Computed values

Calculations on Fr3K2AgSb2 (R-3m) with r²SCAN+rVV10 yield an E_f of -0.52 eV/atom.
Calculations on TlPbLaBr6 (P-31c) with r²SCAN+rVV10 yield an E_f of -1.52 eV/atom.